{"compound": "one H2 molecule on free-standing graphene with a 21.8° tilt boundary of pentagons and heptagons", "system": "at the transition state for passing through", "method": "r2SCAN+rVV10", "frozen-sheet ν̃_harm of the highest guest mode [cm-1]": 4427, "guest harmonic frequency ω (mode 2 in descending order, sheet held rigid) [cm-1]": 2155, "3rd highest harmonic normal-mode frequency of the guest with all host atoms frozen [cm-1]": 1867, "adsorbate harmonic frequency with the sheet frozen (4th highest mode) [cm-1]": 1571, "adsorbate harmonic frequency with the sheet frozen (5th highest mode) [cm-1]": 1542, "imaginary frequency along the reaction coordinate with the sheet fixed [cm-1]": 1213}
{"compound": "amorphous Si3N4, surface groups: 4.3 NH2/nm² + 4.3 NH/nm²", "system": "reaction N-H* + Hf(MeCp)2Me2 → N-Hf(MeCp)2Me* + CH4 (Hf(MeCp)2Me2 = dimethylbis(methylcyclopentadienyl)hafnium) at a full inhibitor layer of acetylacetone (enol) (bound by Hacac + NH2* → C5H7O2* + NH3; 3.4 per nm²), less one molecule per cell,, cell footprint 1.16 nm², gas pressure set to 10 Pa", "method": "transition-state theory on rev-vdW-DF2//r2SCAN+rVV10", "remark": "not checked against measurements; a spectator ligand has slipped on or left its metal; its edge-sharing tetrahedra may be unusually reactive; one patch of a glass that a learned potential made; the slab has a lower form; with estimated vibrations", "log₁₀ of the net reaction rate per surface site (s⁻¹) at 150 °C, side reactions ignored": -24.0, "log₁₀ of the net reaction rate per surface site (s⁻¹) at 250 °C, side reactions ignored": -20.0, "log₁₀ of the net reaction rate per surface site (s⁻¹) at 350 °C, side reactions ignored": -17.3}
{"compound": "Ti_ad on free-standing ML 2H-WS2", "method": "hybrid DFT (HSE06)", "remark": "the same atoms are lower as another defect; not checked against measurements", "E_form of the neutral defect relative to bulk hcp Ti [eV]": 2.86}
{"compound": "amorphous indium gallium oxide with an atomic In:Ga ratio of 1:2", "system": "O atom (bonded to 2 In and 1 Ga; 3.59 Å from the defect) at an O vacancy (charge 0; the missing O was bonded to 1 In and 2 Ga; nearest metals Ga at 1.6 Å, Ga at 1.7 Å, In at 2.2 Å, In at 3.3 Å and Ga at 3.5 Å)", "method": "DFT (r2SCAN)", "remark": "not checked against measurements; a learned potential made the glass; with the core hole its sign may differ", "O 1s XPS binding energy shift (initial-state approximation) referenced to the mean of all O sites in the defect-free film [eV]": -0.81, "O 1s BE shift (initial state only, same atom, defective minus pristine) [eV]": 0.01}
{"compound": "InGaZnO4 in the amorphous state", "system": "In atom (bonded to 5 O; 3.59 Å from the defect) at interstitial H (charge -1; as H on metal; nearest metals Zn at 1.7 Å, In at 1.9 Å, Zn at 2.6 Å, Zn at 3.4 Å and Ga at 3.4 Å)", "method": "LAK on r2SCAN geometries", "remark": "such values missed their lab check, which had only other elements; a learned potential made the glass; usually not the lowest form at this charge", "¹¹⁵In C_Q [MHz]": 115}
{"compound": "neutral He atom interacting with a neutral Mn atom in vacuum", "system": "lowest-lying state found, unrestricted orbitals", "method": "scalar-relativistic r2SCAN", "number of unpaired electrons (n_α − n_β) at r = 2.2 Å": 5, "number of unpaired electrons (n_α − n_β) at r = 2.4 Å": 5, "number of unpaired electrons (n_α − n_β) at r = 2.6 Å": 5, "number of unpaired electrons (n_α − n_β) at r = 2.8 Å": 5, "number of unpaired electrons (n_α − n_β) at r = 3 Å": 5, "number of unpaired electrons (n_α − n_β) at r = 3.25 Å": 5}
{"compound": "reaction 7/2 RhSi(s) + [RhCl(PF3)2]2(g) → 7/3 Rh2P(s) + 5/6 RhP2(s) + 1/2 SiCl4(g) + 3 SiF4(g)", "method": "r2SCAN+rVV10//rev-vdW-DF2", "remark": "this method missed its lab check, putting depositions too far uphill", "electronic reaction energy ΔE_r [eV]": -11.08, "ΔG at 200 °C with each gas at 1 bar [eV]": -12.73, "ΔG at 300 °C with each gas at 1 bar [eV]": -13.04, "ΔG at 400 °C with each gas at 1 bar [eV]": -13.33}
{"compound": "bare (111)-oriented Cu2O surface", "system": "ordered monolayer of the phosphonic acid C10H6F17O3P (R-PO(OH)2 → RPO3H* + H*, R = 1H,1H,2H,2H-perfluorodecyl, H* on a surface anion), molecules packed at 2.15 per nm², 2 to a cell", "method": "rev-vdW-DF2", "remark": "a non-stoichiometric surface may be more stable; a proton has passed between the heads, so the equation gives their average form; includes a rearrangement of the surface", "number of gauche dihedrals in the tail chains [per cell]": 0, "average number of bonds to the surface [per molecule]": 2, "mean O_ads–Cu_surf bond length [Å]": 1.95}